Simulation summary

crystal  symmetry  method  result
TiCoGa  R3m  DFT-r2SCAN  Ti-3d N(EF) per eV per Ti atom 0.45; Co-3d N(EF) per eV per Co atom 0.42; Ga-4s N(EF) per eV per Ga atom 0.009; Ga-4p N(EF) per eV per Ga atom 0.17
InSn2Te3  Immm  r2SCAN+rVV10  In-5s N(EF) per eV per In atom 0.55; In-5p N(EF) per eV per In atom 0.12; Sn-5s N(EF) per eV per Sn atom 0.058; Sn-5p N(EF) per eV per Sn atom 0.21; Te-5s N(EF) per eV per Te atom 0.024; Te-5p N(EF) per eV per Te atom 0.30
Y2Ru3Ga  P6_3/mmc  DFT-r2SCAN  Y-4d N(EF) per eV per Y atom 0.43; Ru-4d N(EF) per eV per Ru atom 0.61; Ga-4s N(EF) per eV per Ga atom 0.030; Ga-4p N(EF) per eV per Ga atom 0.33
Cu3Sn  P6_3/mmc  DFT-r2SCAN  Cu-3d N(EF) per eV per Cu atom 0.083; Sn-5s N(EF) per eV per Sn atom 0.054; Sn-5p N(EF) per eV per Sn atom 0.42
La6Mg3Zn  P21/m  DFT-r2SCAN  La-5d N(EF) per eV per La atom 1.29; La-4f N(EF) per eV per La atom 0.11; Zn-3d N(EF) per eV per Zn atom 0.017
β-niobium hemicarbide  -  DFT-r2SCAN  Nb-4d N(EF) per eV per Nb atom 0.48; C-2p N(EF) per eV per C atom 0.065
CaRuSb  P4/nmm  DFT-r2SCAN  Ca-3d N(EF) per eV per Ca atom 0.56; Ru-4d N(EF) per eV per Ru atom 0.73; Sb-5s N(EF) per eV per Sb atom 0.026; Sb-5p N(EF) per eV per Sb atom 0.33
ZrTiGa  P6_3/mmc  DFT-r2SCAN  Zr-4d N(EF) per eV per Zr atom 0.99; Ti-3d N(EF) per eV per Ti atom 1.27; Ga-4s N(EF) per eV per Ga atom 0.018; Ga-4p N(EF) per eV per Ga atom 0.16